Relaxed structures from a DFT study of an In vacancy near the interface of HfO2 on In-terminated InAs(001)

They can include metastable forms and reference structures, such as a clean host or a free molecule. Learned potentials proposed many of the starting structures, and made any amorphous part.

A periodic cell (As40H2Hf42In47O95, charge -1), relaxed in r2SCAN:
226
Lattice="12.2171 0 0 0 12.2171 0 -0.5656 0.4822 28.2393" pbc="T T T"
In 5.94 9.535 0.083
In 11.882 3.095 0.328
In 5.972 2.666 0.406
In 9.239 11.912 0.441
In 8.646 6.781 0.466
In 2.75 6.546 0.817
As 2.745 12.166 0.807
As 7.309 4.831 1.646
As 10.666 7.967 1.617
As 10.41 1.612 1.827
As 1.33 4.588 1.844
As 7.236 11.026 1.843
As 4.544 8.046 1.882
As 1.32 10.586 2.024
In 5.628 1.015 2.82
In 3.207 2.881 3.191
In 8.871 3.373 3.243
In 11.991 6.281 3.236
In 8.945 9.371 3.183
In 5.952 6.316 3.349
In 12.061 0.148 3.352
In 3.024 9.378 3.592
As 4.567 11.185 4.71
As 1.343 1.756 4.805
As 7.368 1.793 4.752
As 4.306 4.812 4.784
As 10.462 4.809 4.808
As 1.325 7.775 4.843
As 7.473 7.89 4.824
As 10.431 10.877 4.809
In 2.869 0.204 6.301
In 8.886 0.225 6.282
In 5.883 3.335 6.304
In 12.014 3.266 6.309
In 12.007 9.356 6.317
In 5.919 9.495 6.268
In 2.834 6.287 6.396
In 8.95 6.338 6.352
As 10.473 1.717 7.822
As 4.401 7.897 7.819
As 1.362 10.864 7.843
As 4.345 1.785 7.861
As 1.277 4.792 7.931
As 7.397 4.837 7.881
As 10.499 7.834 7.888
As 7.461 10.898 7.918
In 5.854 0.222 9.348
In 8.976 3.292 9.315
In 12.002 12.363 9.325
In 2.831 3.276 9.43
In 5.869 6.373 9.405
In 2.875 9.346 9.409
In 8.984 9.321 9.449
In 12.004 6.354 9.476
As 7.441 1.761 10.795
As 1.259 1.701 10.882
As 10.406 4.83 10.949
As 4.422 10.853 10.942
As 4.306 4.884 10.972
As 7.411 7.821 11.017
As 1.342 7.875 11.031
As 10.64 10.753 10.952
In 8.938 12.306 12.165
In 5.975 3.351 12.302
In 11.918 3.226 12.374
In 2.815 12.383 12.353
In 8.913 6.307 12.594
In 2.789 6.359 12.63
In 5.948 9.382 12.584
In -0.025 9.391 12.741
As 4.488 1.702 13.664
As 10.223 1.709 13.738
As 7.718 10.841 13.929
As 1.237 4.616 14.024
As 7.333 4.713 14.137
As 10.575 7.683 14.166
As 4.297 7.975 14.181
As 1.519 11.082 14.235
In 5.984 12.375 15.127
In 3.078 3.178 15.243
In 11.825 0.44 15.309
In 8.52 2.74 15.506
In 11.513 5.561 15.523
In 5.584 6.11 15.508
In 9.4 9.474 15.69
In 3.235 9.732 15.958
O 11.073 10.81 16.05
O 10.073 4.146 16.145
O 3.915 4.91 16.093
O 5.149 10.83 16.249
O 6.673 1.707 16.463
O 2.733 1.722 16.628
O -0.143 2.002 16.8
H 8.214 9.324 16.932
O 9.416 1.709 17.197
O 1.578 9.261 17.321
O 10.908 8.351 17.591
O 11.791 5.367 17.704
O 5.615 6.343 17.671
O 8.432 6.535 17.667
Hf -0.263 10.115 17.743
Hf 10.712 3.228 17.839
O 4.133 9.053 17.837
Hf 1.458 1.691 18.041
Hf 3.873 5.29 18.104
Hf 5.676 10.368 18.204
Hf 5.838 1.813 18.298
O 4.701 3.362 18.342
O 0.801 11.941 18.296
Hf 10.241 6.721 18.51
O 7.527 11.409 18.536
O 4.901 12.287 18.53
O 2.283 3.922 18.579
O 10.115 10.891 18.617
O 2.3 6.546 18.719
Hf 9.081 0.499 18.808
Hf 7.083 6.814 19.01
O 6.922 8.892 18.994
Hf 2.578 8.678 19.103
O 0.112 3.088 19.219
O 9.747 4.595 19.166
O 7.553 2.031 19.289
Hf 0.767 5.16 19.461
O 2.595 1.294 19.702
O 10.031 2.124 19.658
O 0.472 9.612 19.679
Hf 8.637 9.964 19.734
O 2.905 10.591 19.785
O 9.017 7.77 19.878
O 11.76 6.862 19.979
O 4.36 5.12 20.084
O 7.232 5.082 20.098
O 4.337 7.925 20.237
Hf 3.463 3.22 20.273
Hf 8.469 3.507 20.337
O 5.34 10.444 20.276
Hf 1.228 11.509 20.425
O 5.041 1.895 20.46
Hf 4.237 12.122 20.498
O 11.734 12.525 20.571
O 8.998 11.845 20.742
O 2.14 4.916 21.014
Hf 11.546 2.377 21.121
O 1.836 7.857 21.139
O 10.217 9.528 21.232
Hf -0.061 8.416 21.273
O -0.29 4.541 21.406
Hf 3.457 6.515 21.454
O 6.871 7.316 21.504
Hf 5.601 8.913 21.563
O 7.666 9.769 21.736
O 1.236 2.518 21.863
O 2.643 12.193 21.859
O 5.817 12.332 21.918
O 9.723 3.239 21.999
O 6.967 3.291 22.045
Hf 8.877 7.957 22.029
O 8.872 5.85 22.061
Hf 10.565 11.504 22.083
O 0.403 10.44 22.16
O 3.732 2.925 22.322
Hf 6.894 5.306 22.343
O 4.994 5.619 22.543
Hf 5.51 1.951 22.608
O 10.862 7.429 22.647
O 11.166 1.161 22.7
Hf 10.552 5.084 22.828
O 4.224 8.063 22.846
Hf 1.414 4.477 22.91
Hf 7.155 11.398 23.204
Hf 2.322 1.47 23.302
O 5.571 10.117 23.318
O 2.734 5.884 23.357
O 9.034 12.243 23.412
O 0.08 5.634 23.868
Hf 9.822 1.924 23.988
O 8.63 8.038 23.993
O 10.825 10.576 24.001
O 4.111 1.017 24.102
O 6.713 1.064 24.086
O 11.112 3.48 24.136
O 0.958 12.602 24.316
O 1.842 3.195 24.36
O 6.827 5.371 24.367
Hf 0.701 10.548 24.364
Hf 4.557 6.159 24.469
O 9.835 5.702 24.687
O 0.409 8.536 24.703
Hf 4.262 9.261 24.654
O 2.733 10.591 24.75
Hf 10.623 7.782 24.813
O 8.388 3.032 24.861
O 7.778 10.517 25.004
O 5.783 7.848 25.132
O 3.208 7.638 25.311
O 10.639 0.94 25.52
O 4.134 4.576 25.493
Hf 11.597 4.751 25.726
Hf 9.669 11.197 25.679
Hf 7.55 8.551 25.756
Hf 7 1.819 25.949
Hf 8.214 4.852 25.902
Hf 3.845 12.265 26.035
Hf 1.36 7.31 26.131
O 9.775 9.11 26.055
O 2.411 1.507 26.226
O 0.069 11.062 26.25
Hf 0.369 0.997 26.254
O 1.358 5.266 26.267
O 11.543 6.768 26.264
O 4.91 10.426 26.263
Hf 2.603 3.642 26.368
O 8.244 0.503 26.609
O 8.138 6.738 26.624
O 5.28 1.195 26.729
O 0.155 3.041 26.73
O 6.946 3.601 26.952
O 10.013 4.406 27.004
H 2.89 6.639 27.472
O 1.018 8.425 27.734
O 7.049 8.883 27.698
O 10.055 11.188 27.697
O 3.054 11.648 27.86
O 3.466 3.636 28.09
In -0.459 9.962 28.147
O 0.668 0.864 28.209

A periodic cell (As40H2Hf42In47O95, charge -1), relaxed in r2SCAN:
226
Lattice="12.2171 0 0 0 12.2171 0 -0.5656 0.4822 28.2393" pbc="T T T"
In 0.286 9.614 0.056
In 6.029 3.337 0.247
In 11.837 2.82 0.274
In 9.905 12.208 0.294
In 8.776 6.952 0.361
In 2.809 6.585 0.828
As 10.797 7.963 1.631
As 7.694 10.874 1.553
As 1.61 11.277 1.643
As 1.291 4.609 1.724
As 7.352 5.144 1.67
As 4.515 8.18 1.899
As 10.305 1.821 2.113
As 5.318 2.06 2.622
In 5.825 11.797 3.046
In 11.982 6.216 3.22
In 9.083 9.324 3.162
In 12.1 0.168 3.258
In 8.734 3.565 3.294
In 2.69 9.55 3.257
In 2.956 3.299 3.357
In 5.841 6.496 3.383
As 7.018 1.992 4.556
As 1.218 7.882 4.749
As 1.346 1.769 4.822
As 7.514 7.927 4.832
As 10.44 10.943 4.775
As 10.427 4.841 4.858
As 4.257 5.01 4.894
As 4.325 10.83 4.943
In 8.794 0.165 6.226
In 11.988 3.273 6.314
In 11.947 9.403 6.32
In 2.855 0.287 6.369
In 5.748 3.444 6.376
In 8.941 6.379 6.392
In 2.687 6.462 6.402
In 5.911 9.332 6.397
As 10.37 1.722 7.75
As 1.331 10.888 7.844
As 4.311 1.836 7.926
As 1.212 4.851 7.921
As 7.369 4.866 7.9
As 4.329 7.863 7.929
As 10.471 7.882 7.918
As 7.383 10.915 7.93
In 8.936 3.297 9.319
In 11.922 12.366 9.3
In 5.812 0.248 9.398
In 2.751 3.334 9.448
In 5.823 6.343 9.475
In 11.952 6.381 9.508
In 8.948 9.349 9.476
In 2.824 9.388 9.462
As 7.42 1.77 10.816
As 1.184 1.718 10.853
As 10.361 4.835 10.954
As 4.256 4.87 11.019
As 7.366 7.843 11.027
As 10.6 10.775 10.966
As 4.384 10.879 10.973
As 1.301 7.886 11.056
In 8.877 12.289 12.206
In 5.942 3.342 12.333
In 11.87 3.226 12.386
In 2.756 12.415 12.352
In 8.864 6.31 12.602
In 5.93 9.414 12.62
In 2.75 6.37 12.664
In -0.059 9.406 12.767
As 4.46 1.686 13.674
As 10.192 1.698 13.744
As 1.222 4.59 14.023
As 7.728 10.797 13.981
As 7.316 4.706 14.146
As 10.564 7.648 14.157
As 4.277 7.977 14.182
As 1.491 11.094 14.236
In 5.983 12.358 15.121
In 11.785 0.427 15.326
In 3.071 3.169 15.265
In 8.504 2.721 15.524
In 11.503 5.525 15.525
In 5.571 6.113 15.507
In 9.481 9.327 15.848
In 3.224 9.729 15.962
O 11.09 10.77 16.047
O 3.897 4.917 16.078
O 10.058 4.122 16.15
O 5.127 10.823 16.237
O 6.676 1.7 16.448
O 2.733 1.699 16.632
O -0.138 1.983 16.796
H 8.121 9.305 16.902
O 9.43 1.675 17.187
O 1.575 9.233 17.309
O 10.871 8.333 17.543
O 11.793 5.335 17.694
O 5.617 6.329 17.656
O 8.434 6.507 17.653
Hf 10.713 3.2 17.847
O 4.133 9.038 17.818
Hf -0.237 10.12 17.758
Hf 1.459 1.662 18.048
Hf 3.868 5.284 18.097
Hf 5.676 10.354 18.194
Hf 5.845 1.803 18.298
O 4.712 3.356 18.314
O 0.802 11.91 18.279
Hf 10.24 6.683 18.503
O 7.531 11.377 18.519
O 4.907 12.277 18.512
O 2.289 3.905 18.567
O 10.115 10.85 18.592
O 2.289 6.524 18.7
Hf 9.089 0.464 18.803
Hf 7.084 6.778 19.011
O 6.904 8.862 19.006
Hf 2.587 8.651 19.099
O 0.123 3.055 19.213
O 9.757 4.573 19.166
O 7.565 2.005 19.279
Hf 0.772 5.132 19.463
O 10.036 2.098 19.649
O 2.597 1.279 19.708
O 0.477 9.578 19.68
Hf 8.632 9.93 19.732
O 9.019 7.74 19.85
O 2.903 10.577 19.763
O 11.759 6.839 19.966
O 7.236 5.038 20.074
O 4.373 5.11 20.071
O 4.335 7.888 20.184
Hf 3.487 3.205 20.255
Hf 8.471 3.478 20.346
O 5.341 10.441 20.255
O 5.052 1.88 20.442
Hf 1.235 11.462 20.462
Hf 4.24 12.116 20.488
O 11.747 12.484 20.551
O 9.021 11.806 20.714
O 2.147 4.884 21.005
Hf 11.556 2.331 21.12
O 1.844 7.822 21.12
O 10.234 9.481 21.22
Hf -0.051 8.381 21.284
O -0.278 4.497 21.399
Hf 3.474 6.492 21.447
O 6.884 7.264 21.46
Hf 5.62 8.876 21.501
O 7.685 9.727 21.693
O 1.22 2.464 21.907
O 2.659 12.144 21.865
O 5.793 12.333 21.929
O 9.736 3.192 22.003
O 6.978 3.266 22.05
O 8.897 5.793 22.04
Hf 8.892 7.904 22.004
Hf 10.568 11.453 22.087
O 0.409 10.408 22.172
O 3.715 2.931 22.288
Hf 6.905 5.274 22.355
O 5.004 5.592 22.565
O 10.881 7.388 22.649
O 11.156 1.109 22.677
Hf 5.484 1.937 22.653
Hf 10.575 5.026 22.835
O 4.211 8.047 22.767
Hf 1.455 4.399 22.905
O 5.585 10.065 23.223
Hf 7.131 11.389 23.194
Hf 2.335 1.401 23.331
O 2.733 5.852 23.345
O 9.021 12.189 23.346
O 0.112 5.555 23.854
O 8.603 7.983 23.948
Hf 9.804 1.875 23.958
O 10.824 10.523 24.037
O 6.741 1.037 24.11
O 4.132 1.092 24.099
O 11.105 3.429 24.166
O 0.925 12.607 24.329
O 1.927 3.146 24.392
O 6.908 5.29 24.362
Hf 0.717 10.571 24.421
Hf 4.491 6.121 24.482
Hf 4.258 9.262 24.576
O 9.868 5.684 24.691
O 0.397 8.537 24.734
Hf 10.62 7.763 24.809
O 2.721 10.562 24.776
O 8.408 2.984 24.913
O 5.752 7.76 25.036
O 7.758 10.49 24.964
O 3.192 7.637 25.289
O 10.636 0.819 25.41
O 4.141 4.56 25.567
Hf 11.673 4.737 25.732
Hf 7.478 8.522 25.675
Hf 9.614 11.107 25.67
Hf 8.284 4.841 25.871
Hf 7.028 1.778 25.988
O 9.676 9.024 26.01
O 5.088 10.378 26.028
O 1.44 5.299 26.246
Hf 1.368 7.339 26.154
O 11.565 6.746 26.262
O 0.23 11.085 26.35
Hf 3.88 12.198 26.289
Hf 0.266 0.97 26.356
Hf 2.562 3.563 26.4
O 2.331 1.353 26.468
O 8.309 0.482 26.644
O 8.123 6.713 26.604
O 5.291 1.283 26.727
O 0.368 3.101 26.71
O 6.99 3.605 27.014
O 10.081 4.307 26.977
H 2.96 6.652 27.499
O 6.99 8.861 27.614
O 10.046 10.952 27.661
O 1.047 8.434 27.785
O 11.389 1.187 28.019
O 3.481 3.682 28.132
O 3.77 11.463 28.055
In 5.343 10.089 28.232

A periodic cell (As40H2Hf42In47O95, charge -3), relaxed in r2SCAN:
226
Lattice="12.2171 0 0 0 12.2171 0 -0.5656 0.4822 28.2393" pbc="T T T"
In 0.269 9.607 0.109
In 5.921 9.689 0.081
In 11.815 2.838 0.284
In 5.876 3.091 0.389
In 8.681 6.878 0.43
In 9.84 12.176 0.381
In 2.808 6.55 0.806
As 10.722 7.974 1.648
As 4.33 1.344 1.669
As 1.25 4.629 1.725
As 7.36 4.929 1.723
As 7.63 11.034 1.675
As 1.651 11.255 1.668
As 4.567 8.095 1.895
As 10.38 1.792 2.167
In 3.029 3.121 3.109
In 11.988 6.251 3.222
In 9.055 9.404 3.183
In -0.05 0.137 3.332
In 6.006 0.211 3.268
In 2.862 9.581 3.27
In 8.782 3.442 3.414
In 5.903 6.393 3.383
As 1.355 7.849 4.725
As 1.425 1.776 4.831
As 4.343 4.78 4.798
As 7.538 7.901 4.83
As 10.52 10.896 4.846
As 7.403 1.76 4.921
As 10.493 4.822 4.889
As 4.495 10.923 4.904
In 2.913 0.227 6.345
In 12.077 3.255 6.33
In 2.834 6.336 6.301
In 12.058 9.332 6.303
In 8.998 0.215 6.355
In 5.852 3.295 6.377
In 8.984 6.362 6.388
In 5.978 9.366 6.382
As 10.558 1.716 7.883
As 1.316 4.84 7.918
As 7.418 4.825 7.896
As 4.409 7.814 7.875
As 10.538 7.85 7.921
As 1.4 10.844 7.859
As 4.354 1.769 7.95
As 7.506 10.884 7.954
In 9.007 3.284 9.322
In 5.896 0.193 9.387
In 2.825 3.306 9.446
In 2.905 9.327 9.424
In -0.161 12.331 9.363
In 5.892 6.323 9.451
In -0.187 6.355 9.489
In 9.016 9.315 9.483
As 7.474 1.753 10.815
As 1.285 1.703 10.905
As 10.429 4.826 10.96
As 4.317 4.863 11.016
As 7.427 7.811 11.037
As 10.666 10.746 10.989
As 4.446 10.834 10.966
As 1.362 7.869 11.058
In 8.945 12.283 12.196
In 5.993 3.328 12.321
In 11.927 3.213 12.386
In 2.844 12.38 12.365
In 8.926 6.292 12.602
In 5.979 9.38 12.613
In 2.805 6.354 12.658
In -0.008 9.384 12.765
As 4.513 1.685 13.687
As 10.227 1.705 13.745
As 1.251 4.597 14.033
As 7.761 10.804 13.969
As 7.342 4.709 14.145
As 10.594 7.656 14.169
As 4.311 7.974 14.191
As 1.527 11.088 14.24
In 6.021 12.355 15.132
In 11.818 0.431 15.319
In 3.092 3.163 15.258
In 8.515 2.729 15.51
In 11.521 5.536 15.526
In 5.596 6.111 15.516
In 9.457 9.374 15.794
In 3.227 9.736 15.955
O 11.092 10.781 16.03
O 10.066 4.136 16.139
O 3.915 4.916 16.07
O 5.145 10.826 16.235
O 6.679 1.703 16.46
O 2.715 1.698 16.621
O -0.148 1.997 16.791
H 8.146 9.289 16.91
O 9.421 1.695 17.179
O 1.56 9.243 17.305
O 10.869 8.342 17.547
O 11.779 5.356 17.692
O 5.604 6.343 17.663
O 8.413 6.521 17.66
Hf -0.257 10.122 17.748
Hf 10.701 3.217 17.842
O 4.116 9.058 17.812
Hf 1.445 1.676 18.043
Hf 3.851 5.294 18.088
Hf 5.66 10.371 18.199
Hf 5.827 1.814 18.299
O 4.693 3.365 18.3
O 0.783 11.926 18.274
O 2.268 3.919 18.548
Hf 10.221 6.705 18.503
O 7.515 11.392 18.504
O 4.886 12.291 18.511
O 10.099 10.863 18.57
O 2.274 6.54 18.688
Hf 9.073 0.476 18.792
Hf 7.066 6.796 19.022
O 6.887 8.882 19.006
Hf 2.563 8.671 19.095
O 0.105 3.075 19.206
O 9.738 4.586 19.157
O 7.548 2.014 19.279
Hf 0.75 5.15 19.455
O 10.02 2.112 19.639
O 2.591 1.298 19.693
O 0.453 9.592 19.675
Hf 8.62 9.946 19.73
O 2.883 10.594 19.756
O 9.004 7.76 19.851
O 11.74 6.854 19.968
O 7.215 5.049 20.066
O 4.352 5.121 20.055
O 4.318 7.916 20.171
Hf 3.46 3.217 20.253
Hf 8.448 3.493 20.339
O 5.322 10.467 20.257
O 5.033 1.899 20.439
Hf 1.208 11.469 20.458
Hf 4.218 12.138 20.493
O 11.732 12.506 20.55
O 9.017 11.823 20.684
O 2.124 4.907 20.981
Hf 11.531 2.352 21.115
O 1.823 7.851 21.104
O 10.215 9.507 21.215
Hf -0.078 8.404 21.291
O -0.311 4.517 21.394
Hf 3.453 6.516 21.425
O 6.862 7.282 21.446
Hf 5.605 8.898 21.501
O 7.666 9.748 21.685
O 1.21 2.491 21.852
O 2.627 12.16 21.851
O 5.762 12.358 21.945
O 9.705 3.213 21.991
O 8.865 5.822 22.034
Hf 8.859 7.935 22.019
O 6.954 3.282 22.05
Hf 10.543 11.483 22.089
O 0.384 10.42 22.167
O 3.693 2.958 22.277
Hf 6.885 5.288 22.366
O 4.981 5.614 22.534
O 10.844 7.419 22.65
O 11.14 1.14 22.678
Hf 5.451 1.96 22.669
Hf 10.533 5.047 22.839
O 4.202 8.059 22.758
Hf 1.413 4.438 22.881
O 5.565 10.079 23.218
Hf 2.289 1.432 23.311
O 2.689 5.896 23.299
Hf 7.094 11.424 23.25
O 8.972 12.243 23.285
O 0.064 5.581 23.836
Hf 9.765 1.896 23.96
O 8.556 8.014 23.957
O 10.793 10.585 24.037
O 4.082 1.11 24.079
O 6.696 1.057 24.137
O 11.052 3.457 24.157
O 1.834 3.159 24.341
O 0.914 12.621 24.329
O 6.877 5.303 24.359
Hf 4.454 6.142 24.446
Hf 0.682 10.594 24.444
Hf 4.256 9.276 24.593
O 9.821 5.703 24.694
O 0.348 8.561 24.724
Hf 10.572 7.773 24.819
O 2.704 10.579 24.807
O 8.368 2.993 24.92
O 5.733 7.774 25.05
O 7.759 10.527 24.99
O 3.155 7.657 25.257
O 10.61 0.847 25.404
O 4.095 4.501 25.37
Hf 11.622 4.762 25.728
Hf 7.442 8.556 25.733
Hf 9.617 11.138 25.729
Hf 8.217 4.835 25.913
Hf 6.997 1.787 26.033
O 9.648 9.043 26.018
O 5.118 10.39 26.007
O 1.397 5.332 26.172
Hf 1.335 7.368 26.151
Hf 2.532 3.622 26.348
O 11.527 6.766 26.265
O 0.174 11.105 26.349
Hf 3.818 12.169 26.258
Hf 0.241 1.007 26.375
O 2.313 1.394 26.477
O 8.071 6.725 26.622
O 8.305 0.503 26.678
O 5.259 1.224 26.716
O 0.322 3.132 26.688
O 6.92 3.604 27.026
O 10.031 4.321 26.979
H 2.894 6.723 27.429
O 6.96 8.871 27.673
O 10.036 10.962 27.695
O 1.014 8.45 27.785
O 11.374 1.196 28.023
O 3.432 4.111 27.97
O 3.665 11.358 27.974

A periodic cell (As40H2Hf42In47O95, charge -2, net moment 1 μB), relaxed in r2SCAN:
226
Lattice="12.2171 0 0 0 12.2171 0 -0.5656 0.4822 28.2393" pbc="T T T"
In 5.921 9.342 0.053
O 0.472 0.657 0.152
In 11.941 2.652 0.211
In 5.89 3.181 0.379
In 8.771 6.776 0.393
In 9.278 11.896 0.503
In 3.103 5.81 0.606
As 4.344 1.377 1.567
As 1.176 4.476 1.736
As 7.41 4.907 1.741
As 10.722 7.94 1.654
As 4.456 7.815 1.763
As 7.328 10.775 1.816
As 10.257 1.653 1.912
As 1.31 10.887 1.863
In 2.969 3.018 3.112
In 11.999 6.206 3.187
In 9.022 9.258 3.233
In 5.88 0.242 3.294
In 11.984 0.199 3.316
In 8.817 3.321 3.343
In 2.927 9.359 3.275
In 5.933 6.354 3.384
As 4.327 4.717 4.746
As 1.331 7.763 4.738
As 1.369 1.693 4.813
As 10.488 4.744 4.827
As 10.46 10.841 4.831
As 7.398 1.707 4.893
As 7.512 7.823 4.886
As 4.444 10.853 4.869
In 2.842 0.131 6.336
In 12.06 3.221 6.324
In 5.837 3.25 6.348
In 2.842 6.254 6.301
In 12.027 9.287 6.29
In 8.958 0.158 6.366
In 8.985 6.252 6.385
In 5.957 9.342 6.393
As 4.317 1.71 7.891
As 10.533 1.677 7.862
As 1.3 4.793 7.91
As 7.392 4.763 7.889
As 4.385 7.778 7.859
As 10.515 7.792 7.894
As 1.35 10.784 7.865
As 7.476 10.847 7.964
In 8.991 3.241 9.327
In 5.86 0.175 9.38
In 2.818 3.255 9.43
In 5.882 6.295 9.441
In 2.883 9.284 9.427
In 12.024 12.304 9.366
In 12.019 6.326 9.484
In 9.004 9.268 9.476
As 7.447 1.723 10.808
As 1.266 1.676 10.892
As 10.41 4.805 10.947
As 4.297 4.836 10.992
As 7.406 7.786 11.029
As 10.637 10.718 10.98
As 4.417 10.811 10.951
As 1.338 7.845 11.055
In 8.918 12.256 12.199
In 5.976 3.314 12.314
In 11.915 3.198 12.379
In 2.826 12.363 12.364
In 8.913 6.278 12.601
In 5.963 9.374 12.608
In 2.794 6.337 12.652
In -0.024 9.377 12.769
As 4.497 1.674 13.678
As 10.206 1.697 13.73
As 1.242 4.585 14.019
As 7.742 10.784 13.972
As 7.324 4.704 14.133
As 10.578 7.657 14.165
As 4.29 7.975 14.182
As 1.507 11.088 14.241
In 6.016 12.357 15.131
In 11.806 0.458 15.326
In 3.097 3.174 15.251
In 8.511 2.739 15.507
In 11.523 5.543 15.517
In 5.591 6.123 15.508
In 9.475 9.364 15.831
In 3.223 9.748 15.965
O 11.084 10.812 16.04
O 10.061 4.153 16.125
O 3.912 4.929 16.065
O 5.131 10.84 16.244
O 6.671 1.713 16.452
O 2.721 1.728 16.629
O -0.144 2.036 16.783
H 8.133 9.336 16.907
O 9.425 1.714 17.171
O 1.557 9.289 17.318
O 10.858 8.388 17.536
O 8.409 6.568 17.646
O 11.779 5.387 17.683
O 5.6 6.374 17.652
Hf 10.701 3.25 17.837
O 4.108 9.082 17.83
Hf -0.256 10.168 17.758
Hf 1.446 1.731 18.046
Hf 3.847 5.324 18.082
Hf 5.65 10.397 18.214
Hf 5.82 1.833 18.296
O 4.691 3.39 18.31
O 0.772 11.976 18.287
Hf 10.221 6.738 18.492
O 7.503 11.431 18.507
O 4.872 12.312 18.524
O 2.266 3.954 18.551
O 10.09 10.906 18.59
O 2.287 6.582 18.697
Hf 9.061 0.519 18.791
Hf 7.063 6.835 19.012
O 6.892 8.919 19.004
O 9.733 4.628 19.134
Hf 2.559 8.712 19.116
O 0.096 3.118 19.214
O 7.547 2.051 19.261
Hf 0.75 5.19 19.462
O 10.017 2.152 19.627
O 2.593 1.354 19.692
O 0.452 9.639 19.678
Hf 8.611 9.992 19.733
O 8.999 7.79 19.846
O 2.872 10.638 19.782
O 11.748 6.915 19.938
O 4.36 5.163 20.044
O 7.217 5.088 20.062
O 4.316 7.977 20.215
Hf 3.476 3.252 20.252
Hf 8.461 3.526 20.325
O 5.316 10.489 20.278
O 5.05 1.919 20.433
Hf 1.193 11.535 20.456
Hf 4.212 12.166 20.507
O 11.705 0.353 20.56
O 8.969 11.873 20.709
O 2.141 4.943 20.981
Hf 11.512 2.4 21.134
O 1.819 7.885 21.119
O 10.202 9.552 21.197
Hf -0.083 8.447 21.281
O -0.305 4.608 21.372
Hf 3.462 6.549 21.426
O 6.855 7.325 21.456
Hf 5.609 8.948 21.555
O 7.662 9.784 21.722
O 2.596 12.249 21.845
O 1.19 2.582 21.861
O 5.772 12.364 21.949
O 6.953 3.293 22.03
O 9.732 3.279 21.951
O 8.858 5.858 22.015
Hf 8.861 7.966 21.995
Hf 10.503 11.547 22.087
O 0.365 10.488 22.152
O 3.724 2.933 22.282
Hf 6.89 5.306 22.331
O 4.988 5.622 22.512
Hf 5.487 1.973 22.642
O 10.835 7.434 22.603
O 11.185 1.167 22.733
Hf 10.526 5.091 22.819
O 4.25 8.058 22.815
Hf 1.383 4.546 22.879
Hf 2.255 1.53 23.297
O 2.717 5.935 23.305
O 5.571 10.122 23.317
Hf 7.136 11.438 23.283
O 8.99 12.339 23.386
O 0.047 5.676 23.858
O 10.746 10.593 23.943
O 8.598 8.01 23.953
O 4.018 1.065 24.117
O 11.122 3.509 24.116
O 6.61 1.037 24.161
Hf 9.928 1.886 24.163
O 1.889 3.305 24.326
O 6.878 5.335 24.334
Hf 4.535 6.213 24.42
Hf 0.627 10.615 24.366
O 1.076 0.427 24.464
O 2.678 10.514 24.532
O 0.347 8.58 24.634
Hf 4.224 9.281 24.639
O 9.801 5.684 24.677
Hf 10.606 7.775 24.782
O 8.362 2.92 24.931
O 7.766 10.519 25.02
O 5.78 7.846 25.115
O 3.174 7.66 25.237
O 4.188 4.594 25.403
O 10.719 0.907 25.635
Hf 11.612 4.769 25.742
Hf 7.573 8.537 25.707
Hf 9.755 11.199 25.786
Hf 8.228 4.775 25.875
O 9.723 9.056 26.027
Hf 3.652 12.278 25.998
Hf 6.91 1.719 26.05
Hf 1.302 7.458 26.128
O -0.247 10.985 26.187
Hf 2.583 3.806 26.303
O 1.351 5.418 26.265
O 11.497 6.796 26.254
O 2.582 1.815 26.42
O 4.694 10.382 26.352
Hf 0.646 0.86 26.615
O 0.344 3.125 26.643
O 8.118 6.666 26.614
O 8.262 0.48 26.685
O 5.262 0.964 26.797
O 10.022 4.27 26.944
O 6.838 3.564 26.998
O 2.103 11.735 27.074
H 2.913 7.054 27.324
O 0.957 8.549 27.669
O 7.076 8.827 27.672
O 9.949 11.022 27.814
O 3.451 4.465 28.048
In -0.405 10.009 28.16
